{"compound": "β-Si3N4(0001) functionalized with NH2 at 6.0/nm² and NH at 6.0/nm²", "system": "band of the bend of CH bonded to two C and Hf (the 4th highest in wavenumber of 5 such; 5 modes per cell) at the reacting site after the step N-H* + Hf(MeCp)2Me(OMe) → N-Hf(MeCp)2(OMe)* + CH4, lateral cell size 1.5 nm²", "method": "r2SCAN+rVV10", "remark": "such values missed their lab check in r2SCAN+rVV10; the product may have lower forms", "harmonic vibrational frequency of the band's lowest mode [cm^-1]": 871, "harmonic wavenumber of the highest mode in the band [cm^-1]": 965, "harmonic IR band position for out-of-plane polarization [cm^-1]": 880, "IR frequency in the harmonic approximation, with the E-field along the surface [cm^-1]": 896}
{"compound": "AlN(10-10) surface with each top-layer Al capped by one NH2 and each top-layer N by one H", "system": "band of the bend of NH bonded to three Al (2 modes per cell) at the reacting site after the step N-H* + Hf(NEtMe)4 → N-Hf(NEtMe)3* + HNEtMe, lateral cell size 0.9 nm²", "method": "r2SCAN+rVV10", "remark": "noisy force constants; the product may have lower forms", "harmonic vibrational frequency of the band's lowest mode [cm^-1]": 1036, "harmonic wavenumber of the highest mode in the band [cm^-1]": 1070}
{"compound": "clean Si(001)-(2×1) surface", "system": "band of the P-H stretch of PH2 bonded to Si (2 modes per cell) at the reacting site after the step PH3(g) → PH2* + H* (at the two atoms of one dimer (bare Si and bare Si)), lateral cell size 2.4 nm²", "method": "r2SCAN+rVV10", "remark": "the product may have lower forms", "harmonic vibrational frequency of the band's lowest mode [cm^-1]": 2336, "harmonic wavenumber of the highest mode in the band [cm^-1]": 2356}
{"compound": "alpha-cristobalite SiO2 (101) surface carrying 4.9 × 10¹⁴ single silanols/cm²", "system": "band of the C-C stretch of CH bonded to two C and Ru (mixed with the bend of CH bonded to two C and Ru; the lower in wavenumber of 2 such; 2 modes per cell) at the reacting site after the step O-H* + Ru(EtCp)(dmpd) → O-Ru(EtCp)* + Hdmpd (dmpd = 2,4-dimethylpentadienyl), lateral cell size 1.6 nm²", "method": "r2SCAN+rVV10", "remark": "such values missed their lab check in r2SCAN+rVV10; the product may have lower forms", "harmonic vibrational frequency of the band's lowest mode [cm^-1]": 1376, "harmonic wavenumber of the highest mode in the band [cm^-1]": 1390}
{"compound": "TiN(111), with a full layer of NH in the places of the next N", "system": "band of the bend of NH bonded to three Ti (the 2nd highest in wavenumber of 3 such; 10 modes per cell), lateral cell size 0.9 nm²", "method": "r2SCAN+rVV10", "remark": "such values missed their lab check in r2SCAN+rVV10; an idealized termination; less sure, as it couples to atoms that were held", "harmonic vibrational frequency of the band's lowest mode [cm^-1]": 620, "harmonic wavenumber of the highest mode in the band [cm^-1]": 647}
{"compound": "hydroxylated α-Al2O3(0001) surface with 15.3 bridging OH groups per nm²", "system": "band of the Mo-Cl stretch of Cl bonded to Mo (2 modes per cell) at the reacting site after the step O-H* + MoCl5 → O-MoCl4* + HCl, lateral cell size 1.4 nm²", "method": "r2SCAN+rVV10", "remark": "such values missed their lab check in r2SCAN+rVV10; the product may have lower forms; less sure, as it couples to atoms that were held", "harmonic vibrational frequency of the band's lowest mode [cm^-1]": 348, "harmonic wavenumber of the highest mode in the band [cm^-1]": 366}
{"compound": "a-HfO2 with 6.7 surface OH sites per nm²", "system": "band of the Hf-O stretch of OH bonded to Hf (3 modes per cell), lateral cell size 1.2 nm²", "method": "r2SCAN+rVV10", "remark": "such values missed their lab check in r2SCAN+rVV10; one small patch, and a learned potential made the glass", "harmonic vibrational frequency of the band's lowest mode [cm^-1]": 522, "harmonic wavenumber of the highest mode in the band [cm^-1]": 573}
{"compound": "(OH + H)/Ge(100)-(2×1) with one pair on every dimer and all pairs oriented alike along the row", "system": "band of the Ge-H stretch of GeH bonded to three Ge (3 modes per cell) at the reacting site before the step O-H* + HfCl4 → O-HfCl3* + HCl, lateral cell size 1.3 nm²", "method": "r2SCAN+rVV10", "harmonic vibrational frequency of the band's lowest mode [cm^-1]": 2066, "harmonic wavenumber of the highest mode in the band [cm^-1]": 2072}
{"compound": "Si0.5Ge0.5(100)-(2×1) at 1 ML H coverage (one H on each dimer atom)", "system": "band of the antisymmetric N-C stretch of CH3 bonded to N (mixed with the skeletal bend at Hf bonded to three N and Si; rock of CH3 bonded to N; 3 modes per cell) at the reacting site after the step Si-H* + Hf(NMe2)4 → Si-Hf(NMe2)3* + HNMe2, lateral cell size 1.2 nm²", "method": "r2SCAN+rVV10", "remark": "one random arrangement of the alloy; the product may have lower forms", "harmonic vibrational frequency of the band's lowest mode [cm^-1]": 1175, "harmonic wavenumber of the highest mode in the band [cm^-1]": 1191}
{"compound": "4H-SiC(11-20) covered with hydrogen except at the reacting site", "system": "band of the bend of SiH bonded to three C (mixed with the motion of the slab's own bonds; skeletal bend at C bonded to four Si; the 2nd highest in wavenumber of 3 such; 8 modes per cell) at the reacting site after the step SiH4(g) → SiH3* + H* (at two bonded surface atoms (bare Si and bare C)), lateral cell size 1.1 nm²", "method": "r2SCAN+rVV10", "remark": "the product may have lower forms; less sure, as it couples to atoms that were held", "harmonic vibrational frequency of the band's lowest mode [cm^-1]": 781, "harmonic wavenumber of the highest mode in the band [cm^-1]": 874}
{"compound": "GaN(0001), with NH2 on three in four of the top Ga atoms and NH3 on the rest", "system": "band of the rock of NH3 bonded to Ga (mixed with the rock of NH2 bonded to Ga; wag of NH2 bonded to Ga; the lower in wavenumber of 2 such; 5 modes per cell), 1.0 nm² cell", "method": "r2SCAN+rVV10", "remark": "the slab has an unscreened polarization field", "harmonic vibrational frequency of the band's lowest mode [cm^-1]": 851, "harmonic wavenumber of the highest mode in the band [cm^-1]": 897, "harmonic IR band position for out-of-plane polarization [cm^-1]": 866, "IR frequency in the harmonic approximation, with the E-field along the surface [cm^-1]": 884}